First-principles data

LAK on r2SCAN geometries predicts that a Zn atom (bonded to 4 O; 2.59 Å from the defect) at interstitial H (charge -1; as H on metal; nearest metals Zn at 1.7 Å, Zn at 1.7 Å, Zn at 2.6 Å, Ga at 2.7 Å and Zn at 2.7 Å) in amorphous Ga-Zn-O with Ga:Zn = 1:2 (remark: such values missed their lab check; a learned potential made the glass; usually not the lowest form at this charge; the sign means little, as η is near 1) has a ⁶⁷Zn quadrupolar coupling constant C_Q of -23.4 MHz.
DFT (r2SCAN) gives a Zn atom (bonded to 4 O; 2.68 Å from the defect) at an O vacancy holding two H (charge 0; as two H on metals; the missing O was bonded to 4 Zn; nearest metals Zn at 1.9 Å, Zn at 1.9 Å, Zn at 2.3 Å, Zn at 2.4 Å and Zn at 3.1 Å) in amorphous In-Zn-O with In:Zn = 1:5 (remark: such values missed their lab check; a learned potential made the glass) a ⁶⁷Zn quadrupolar coupling constant C_Q of 26.8 MHz and an asymmetry parameter η of the electric field gradient tensor of 0.63.